First-principles data

Q: What does r2SCAN+U shifted to the HSE06 gap give for monoclinic Cs4 Fe1 O4 (space group P21/c)?
A: The refractive index at 589 nm (at 20° from c) is 1.90, the refractive index at 589 nm (along b) is 2.04 and the refractive index at 589 nm (at 11° from a) is 2.05.

Task: estimate the r2SCAN shifted to the HSE06 gap result for monoclinic Co1 Ge2 Ir1 Ta2 (space group Pm).
Answer: refractive index at 589 nm (along b) 4.87, refractive index at 589 nm (along a) 4.88 and refractive index at 589 nm (perpendicular to the ab plane) 4.93

Task: estimate the r2SCAN shifted to the HSE06 gap result for LaVN3 (space group P1).
Answer: refractive index at 589 nm (at 10° from c) 3.06, refractive index at 589 nm (at 27° from b) 3.23 and refractive index at 589 nm (at 16° from a) 3.70

Task: estimate the r2SCAN+rVV10 shifted to the HSE06 gap result for Cs2RbTaTe4 (space group I-42m).
Answer: refractive index at 589 nm (across c) 2.74 and refractive index at 589 nm (along c) 2.61

Q: What does r2SCAN+U shifted to the HSE06 gap give for monoclinic Ba1 F7 Mo1 (space group P21/c)?
A: The refractive index at 589 nm (perpendicular to the ab plane) is 1.66, the refractive index at 589 nm (along a) is 1.69 and the refractive index at 589 nm (along b) is 1.69.

Task: estimate the r2SCAN shifted to the HSE06 gap result for monoclinic O8 Pu1 Rb1 S2 (space group P2/c).
Answer: refractive index at 589 nm (at 17° from c) 1.58, refractive index at 589 nm (at 12° from a) 1.62 and refractive index at 589 nm (along b) 1.62

Q: What does r2SCAN shifted to the HSE06 gap give for orthorhombic Ba1 Be1 N4 Th2 (space group Cmcm)?
A: The refractive index at 589 nm (along a) is 2.77, the refractive index at 589 nm (along b) is 2.69 and the refractive index at 589 nm (along c) is 2.65.

Task: estimate the r2SCAN shifted to the HSE06 gap result for tetragonal O7 Sr3 Zr2 (space group I4/mmm).
Answer: refractive index at 589 nm (across c) 1.96 and refractive index at 589 nm (along c) 1.98

Task: estimate the r2SCAN shifted to the HSE06 gap result for monoclinic Fr2 H8 Mg3 (space group C2/m).
Answer: refractive index at 589 nm (at 5° from c) 1.83, refractive index at 589 nm (along b) 1.86 and refractive index at 589 nm (nearly perpendicular to the bc plane) 1.86

Q: What does r2SCAN+rVV10 shifted to the HSE06 gap give for monoclinic S4 Sr1 Ta1 Tl1 (space group P21/m)?
A: The refractive index at 589 nm (along b) is 2.46, the refractive index at 589 nm (at 10° from c) is 2.47 and the refractive index at 589 nm (nearly perpendicular to the bc plane) is 2.48.

Q: What does r2SCAN+rVV10 shifted to the HSE06 gap give for triclinic C11H11N3O4 (space group P-1)?
A: The refractive index at 589 nm (at 5° from a) is 1.61, the refractive index at 589 nm (at 24° from c) is 1.98 and the refractive index at 589 nm (at 21° from b) is 2.03.

Q: What does r2SCAN shifted to the HSE06 gap give for LiCm(CO3)2 (space group C2/c)?
A: The refractive index at 589 nm (at 8° from c) is 1.65, the refractive index at 589 nm (along b) is 1.78 and the refractive index at 589 nm (nearly perpendicular to the bc plane) is 1.80.

Q: What does r2SCAN+rVV10 shifted to the HSE06 gap give for Ba2NBr (space group R3m)?
A: The refractive index at 589 nm (across c) is 2.44 and the refractive index at 589 nm (along c) is 2.43.

Q: What does r2SCAN+U shifted to the HSE06 gap give for rhombohedral Ni1 O12 P3 Sr1 Ti1 (space group R3)?
A: The refractive index at 589 nm (across c) is 1.01 and the refractive index at 589 nm (along c) is 1.03.

Q: What does r2SCAN shifted to the HSE06 gap give for La2WO6 (space group P212121)?
A: The refractive index at 589 nm (along a) is 2.13, the refractive index at 589 nm (along b) is 2.12 and the refractive index at 589 nm (along c) is 2.12.

Q: What does r2SCAN+U shifted to the HSE06 gap give for Ac2NbVO6 (space group R-3)?
A: The refractive index at 589 nm (across c) is 2.72 and the refractive index at 589 nm (along c) is 2.56.

Task: estimate the r2SCAN+rVV10 shifted to the HSE06 gap result for monoclinic C10H16N4Se3 (space group P21).
Answer: refractive index at 589 nm (at 42° from a) 1.78, refractive index at 589 nm (along b) 1.96 and refractive index at 589 nm (at 32° from c) 2.14

Task: estimate the r2SCAN+rVV10 shifted to the HSE06 gap result for triclinic C30H28S2 (space group P-1).
Answer: refractive index at 589 nm (at 11° from c) 1.65, refractive index at 589 nm (at 13° from a) 1.87 and refractive index at 589 nm (at 30° from b) 2.34

Q: What does r2SCAN+rVV10 shifted to the HSE06 gap give for triclinic C17H18BrO2P (space group P-1)?
A: The refractive index at 589 nm (at 21° from a) is 1.74, the refractive index at 589 nm (nearly perpendicular to the ac plane) is 1.81 and the refractive index at 589 nm (at 20° from c) is 1.89.

Task: estimate the r2SCAN+U shifted to the HSE06 gap result for trigonal F6 Ni2 Pd1 (space group P-31m).
Answer: refractive index at 589 nm (across c) 1.68 and refractive index at 589 nm (along c) 1.67

Task: estimate the r2SCAN shifted to the HSE06 gap + spin-orbit coupling result for tetragonal Bi1 Mo1 Na1 O8 W1 (space group I-4).
Answer: refractive index at 589 nm (across c) 2.36 and refractive index at 589 nm (along c) 2.22

Q: What does r2SCAN shifted to the HSE06 gap give for monoclinic Li4 N6 Si2 Sr3 (space group C2/m)?
A: The refractive index at 589 nm (at 17° from c) is 2.14, the refractive index at 589 nm (at 17° from a) is 2.20 and the refractive index at 589 nm (along b) is 2.24.

Task: estimate the r2SCAN shifted to the HSE06 gap result for monoclinic C1 Li1 N2 Rb1 (space group P2/c).
Answer: refractive index at 589 nm (along c) 1.60, refractive index at 589 nm (perpendicular to the bc plane) 1.87 and refractive index at 589 nm (along b) 1.91

Q: What does r2SCAN shifted to the HSE06 gap give for monoclinic Bi1 C2 K1 O6 (space group C2/c)?
A: The refractive index at 589 nm (at 22° from c) is 1.70, the refractive index at 589 nm (at 46° from a) is 1.84 and the refractive index at 589 nm (along b) is 1.84.

Q: What does r2SCAN+U+rVV10 shifted to the HSE06 gap give for CoPaI6 (space group P-31m)?
A: The refractive index at 589 nm (across c) is 2.73 and the refractive index at 589 nm (along c) is 4.11.

Task: estimate the r2SCAN+rVV10 shifted to the HSE06 gap result for BaMg2ZnSe4 (space group Cmcm).
Answer: refractive index at 589 nm (along a) 2.57, refractive index at 589 nm (along b) 2.55 and refractive index at 589 nm (along c) 2.57

Q: What does r2SCAN+rVV10 shifted to the HSE06 gap give for orthorhombic Cs1 Ga1 S3 Sr1 (space group Cmcm)?
A: The refractive index at 589 nm (along a) is 2.12, the refractive index at 589 nm (along b) is 2.06 and the refractive index at 589 nm (along c) is 2.11.

Q: What does r2SCAN shifted to the HSE06 gap give for hexagonal Y(OH)3 (space group P63/m)?
A: The refractive index at 589 nm (across c) is 1.74 and the refractive index at 589 nm (along c) is 1.76.

Q: What does r2SCAN+rVV10 shifted to the HSE06 gap give for RbYMgBr6 (space group P-31c)?
A: The refractive index at 589 nm (across c) is 1.77 and the refractive index at 589 nm (along c) is 1.75.

Task: estimate the r2SCAN+rVV10 shifted to the HSE06 gap result for Sc2OI3 (space group C2/m).
Answer: refractive index at 589 nm (at 10° from a) 1.73, refractive index at 589 nm (along b) 2.98 and refractive index at 589 nm (at 31° from c) 3.39

Q: What does r2SCAN shifted to the HSE06 gap give for trigonal F6 Np1 Rb2 (space group P-31m)?
A: The refractive index at 589 nm (across c) is 1.43 and the refractive index at 589 nm (along c) is 1.42.

Task: estimate the r2SCAN+rVV10 shifted to the HSE06 gap result for monoclinic K1 Li1 Se3 Zr1 (space group P21/m).
Answer: refractive index at 589 nm (at 25° from a) 2.63, refractive index at 589 nm (at 43° from c) 2.92 and refractive index at 589 nm (along b) 3.63